Calculated properties

In experiments on Au (fcc, Fm-3m), the mean surface energy is 1.4 J/m². At the LDA level, a (0001)-oriented 2H-Au surface (film thickness 4.8 Å) (remark: doubtful: it includes the strain energy of another functional's geometry) shows a surface energy of 1.14 J/m2.
At the GGA-PBEsol level, ordered AlSb₀.₈₇₅As₀.₁₂₅ (Fmm2) shows a volume of 28.5 Å³/atom.
At the GGA-PBEsol level, a (110)-oriented TiCo surface (Pm-3m) (film thickness 8.3 Å) (remark: doubtful) shows a net magnetic moment of 0.05 μB/atom.
According to LAK, Li₈SiGeO₈ (Amm2) has an energy of mixing from Li4GeO4 and Li4SiO4 in the Cmcm structure of 2.370 meV/atom.
At the LDA level, Cl at the Te position (Cl_Te) in maslovite (PtBiTe) (on 1 of 8 sublattice sites) shows a density of states within about 0.4 eV of the Fermi level of 0.426 states/eV per atom.
According to GGA-PBE, Si₉C₈As (R3m) (two widely spaced dopants) (remark: doubtful) has an interaction energy of the pair (negative for attraction) of -1.067 eV.
At the GGA-PBE level, PdPtCd₄Zn₂ (Pmm2) shows a lattice constant a of 3.066 Å, a lattice constant b of 4.579 Å, a lattice constant c of 10.22 Å, a density of 10.21 g/cm³, a mean distance to the nearest neighbour of 2.815 Å and a mean distance from Zn to its 12 nearest neighbours of 2.932 Å.
At the SevenNet-l3i5 (machine-learned potential) level, a neutral vacant O site (Va_O) in NaNO₂ (Imm2) (32-atom simulation cell, with respect to the elemental phases) shows a formation energy of 2.69 eV.